According to r²SCAN, Sc2VMoC4 in R-3m has a ΔHf of -0.54 eV atom⁻¹.
At the GGA-PBEsol level, CaAu6Bi2 in P-3m1 shows a ΔHf of -0.20 eV atom⁻¹.
At the r2SCAN+rVV10 level, trifluorosulfonium tetrafluoroborate in I23, no. 197 shows a ΔHf of -2.36 eV atom⁻¹. Experiment gives (SF3)(BF4) (phase not stated) a formation enthalpy of -2025 kJ/mol (298 K).
According to r2SCAN+rVV10, Al2CuNaTe4 in I-42m, no. 121 has a ΔHf of -0.52 eV atom⁻¹.
At the r²SCAN level, TiHfLa2O4N2 in Pc, no. 7 shows a ΔHf of -3.04 eV atom⁻¹.
According to r2SCAN+U, V4Th2SrBaO12 in Pm, no. 6 has a ΔHf of -3.19 eV atom⁻¹.
According to r²SCAN, Mg5In6 in C2/m has a ΔHf of -0.11 eV atom⁻¹.
At the r2SCAN0 level, RbBa4As3O12 in P6_3, no. 173 shows a ΔHf of -2.42 eV atom⁻¹.
At the r2SCAN+rVV10 level, tetraphosphorus hexasulfide in P2_1/c, no. 14 shows a ΔHf of -0.20 eV atom⁻¹. Experiment gives P2S3 (phase not stated) a formation enthalpy of -19.2 kcal/mol (relative to white phosphorus).
According to HSE06, Ga2ZnGeN4 in Pmn2_1, no. 31 has a ΔHf of -0.41 eV atom⁻¹.
According to r²SCAN, LaSiO in R-3m, no. 166 has a ΔHf of -2.29 eV atom⁻¹.
At the GGA-PBEsol level, HfTa3C2N2 in P4/mmm shows a ΔHf of -1.05 eV atom⁻¹.
At the r2SCAN+rVV10 level, CdBi6Te4 in R-3m, no. 166 shows a ΔHf of -0.20 eV atom⁻¹.
At the r²SCAN level, Pt2Os6CaSrSb24 in R-3, no. 148 shows a ΔHf of -0.32 eV atom⁻¹.
According to vdW-DF3-opt2, YTe3Se in P4/nmm, no. 129 has a ΔHf of -0.84 eV atom⁻¹.
At the r2SCAN+U level, FeSmCaO4 in Aem2, no. 39 shows a ΔHf of -2.92 eV atom⁻¹.
At the r²SCAN level, CoZn2O3 in Imm2, no. 44 shows a ΔHf of -1.44 eV atom⁻¹.
At the HSE06+D3 level, NbTiKO5 in Pnma, no. 62 shows a ΔHf of -2.81 eV atom⁻¹.
According to r2SCAN+D4, V2Ga4O11 in R32, no. 155 has a ΔHf of -2.21 eV atom⁻¹.
According to HSE06, AlLaSiO in P4/nmm, no. 129 has a ΔHf of -1.72 eV atom⁻¹.
According to GGA-PBEsol, Os4MgSc5 in P4/m, no. 83 has a ΔHf of -0.30 eV atom⁻¹.
At the r²SCAN level, Al6Ni5O14 in Cmmm, no. 65 shows a ΔHf of -2.44 eV atom⁻¹.
At the r²SCAN level, Pt3Ni3Co2Fe in C2, no. 5 shows a ΔHf of -0.14 eV atom⁻¹.
At the r²SCAN level, V2GaN in P63/mmc shows a ΔHf of -0.86 eV atom⁻¹.